Calculations on F-substituted 2H-MoS2 (P63/mmc, 2.08% of S replaced, N_F = 7.7×10²⁰ cm⁻³) (bulk layered crystal, periodic array of neutral dopants, at the undoped r2SCAN+rVV10 lattice, site symmetry m, no spin-orbit coupling) with LAK on r2SCAN+rVV10 geometries (remark: not checked against measurements; another form is close in energy, and other methods may prefer it) yield a doping-induced valence band edge shift (aligned at the host cores) of -0.014 eV, a spectral weight P_Km(k) of the valence band edge state of 97 %, a VBM weight on F of 0.3 %, a VBM spin splitting (minority − majority) of 0.018 eV, a change in CBM energy due to doping, with the host atom cores as reference of 0.003 eV and a CBM spectral weight of 81 %. With RPBE//rev-vdW-DF2, we obtain for the elementary step Rh(acac)3* → Rh(acac)2* + acac* on Rh(211) with 1.1 acac nm⁻² preadsorbed (1.78 nm² cell, acac: acetylacetonate) (remark: DFT didn't follow the whole path; the reactant is unbound in this method, so this means little) an E_a from the adsorbed reactant of 1.96 eV. Calculations on an M-phase (P21/c) ZrO2 (-111) film with 6 layers of metal ions and vacuum on both sides (2×1 cell, bare, doped with 2 Y for Zr and 1 O vacancy per 89 Å² cell, dopants in the second cation layer) with LDA on r2SCAN+rVV10 geometries (remark: not checked against measurements; includes a move of the O vacancy to the surface) yield an energy of solution of cubic bixbyite Y2O3 with formation of monoclinic ZrO2 of 0.320 eV per Y and a change in vacuum-level offset upon doping (face nearer the dopants minus far face) of -0.29 eV. With TASK, we obtain for W substituting for Zn near the a-Al2O3/a-InGaZn4O7 interface (0.0 Å into the amorphous Al2O3 from interface 1) (remark: one site in one model; the same calculation in HSE06 missed its lab check) a trap energy E_T − E_V for the +4/+3 transition, with respect to the a-InGaZn4O7 valence band of 0.97 eV and a trap energy E_T − E_V for the +3/+2 transition, with respect to the a-InGaZn4O7 valence band of 1.68 eV. With DFT (r2SCAN), we obtain for interstitial Co in amorphous SrTiO3 (charge +1, Fermi level at mid-gap, mean over cells' lowest sites) (remark: not checked against measurements; a learned potential made the glass) a solution energy relative to bulk Co of 0.52 eV and a solution energy referenced to the isolated Co atom of -4.10 eV. With optB88-vdW//rev-vdW-DF2, we obtain for AlCp adsorbed on Al-terminated D023-ZrAl3(110) (remark: the same calculation in rev-vdW-DF2 missed its lab check) a formation energy (against AlCp(g)) of -1.70 eV and a formation energy referenced to solid Al and gas-phase CH4 and H2 of 4.89 eV. Calculations on adsorbed SiO on Si-terminated Mo3Si(110) carrying 11.8 pre-adsorbed O per nm² (1.35 nm² cell) with optB88-vdW//rev-vdW-DF2 (remark: the same calculation in rev-vdW-DF2 missed its lab check on clean surfaces; the surface itself rearranges; the layer rearranges into a higher form than its reference, and a lower one may exist; the layer has a lower arrangement that the search missed) yield an adsorbate binding energy (negative = attractive) of -2.18 eV and an adsorption energy relative to that on the clean surface (positive = destabilized) of 0.34 eV. Calculations on Zn/Ir(111) (single adatom) with transition-state theory on r2SCAN+rVV10 (remark: this method missed its lab check on barriers; only a scale, as the barrier is under 3 kT) yield a hopping rate per path in the easiest direction at 400 °C of 1.8e+11 s⁻¹.